{"formula": "MgNi2Te3", "sg": "P6322", "xc": "DFT-PBEsol", "average DOS within approximately ±0.4 eV of the Fermi level [states/eV per atom]": 0.589, "G_H [GPa]": 23.29, "Young's modulus (Voigt–Reuss–Hill average) [GPa]": 63.83, "maximum phonon frequency at Γ (simulation cell) [cm-1]": 287.4, "polycrystalline Poisson's ratio ν (Hill average)": 0.370, "aggregate compressional wave velocity V_P [km/s]": 3.962}
{"formula": "thortveitite-type Sc2Ge2O7", "case": "substitutional tungsten on the scandium site, on 1 of 8 sublattice sites", "xc": "DFT (LDA)", "net spin magnetisation per cell [μB]": 3.001, "maximum site-projected spin moment [μB]": 2.049}
{"formula": "hexagonal Sr7Ag3", "sg": "P6_3mc, No. 186", "xc": "DFT (r2SCAN)", "lattice parameter a [angstrom]": 11.34, "c-axis lattice parameter [angstrom]": 7.311}
{"formula": "rhombohedral GeSb2Te4", "sg": "R3m, No. 160", "case": "substitutional titanium on the germanium site, on 1 of 7 sublattice sites", "xc": "r2SCAN+rVV10", "substitution energy E_sub [eV]": -0.94}
{"formula": "Sr3Pd3Si", "sg": "P-1", "case": "neutral Pd vacancy (next to 3 Si), 28-atom cell, from the pure elements", "xc": "PET-OMat-S (machine-learned potential)", "formation energy E_f [eV]": 1.91}
{"formula": "hexagonal Pt3In2", "sg": "P6_3/mmc, No. 194", "case": "substitutional lutetium on the indium site (site 1 of 3), on 1 of 16 sublattice sites", "xc": "vdW-DF-cx", "average DOS within approximately ±0.4 eV of the Fermi level [states/eV per atom]": 0.228}
{"formula": "orthorhombic Na3POS3", "sg": "Cmc2_1, No. 36", "xc": "evGW@r2SCAN", "theoretical width of the largest electronic gap close to E_F [eV]": 5.856, "theoretical energy gap between occupied and unoccupied states [eV]": 5.856}
{"formula": "monoclinic CaCu3AuAl8", "sg": "C2/m, No. 12", "xc": "DFT-PBEsol", "average DOS within approximately ±0.4 eV of the Fermi level [states/eV per atom]": 0.237}